First-principles data

Crystal; Space group; Case; Method; Remark; Atomic volume [Å3/atom]
tetragonal Pb4MgSe2Te3; I4mm, no. 107; -; HSE06; -; 31.1
rhombohedral La2Rh3Ag; R-3m, no. 166; -; PET-MAD-S 1.6 (machine-learned potential); -; 19.5
CdHg3S2Te2; R3m; +1% uniaxial strain along [1-100]; Stillinger-Weber (force field); -; 29.2
orthorhombic SnPtTe4; Imma, no. 74; -; SG4; -; 29.7
In2Te2ClBr; Cm; -; r2SCAN+D3(BJ); -; 34.5
cubic Mn3Pt; Pm-3m, no. 221; parallel magnetic moments; TM; doubtful: the cell isn't fully relaxed; 11.8
orthorhombic Cu2PbTe3; Imm2, no. 44; 2 GPa; PBEsol; -; 27.9
triclinic MnFeAu4Pd3; P-1, no. 2; ordering with P-1 symmetry, 67% of pairs unlike; PBEsol; -; 15.3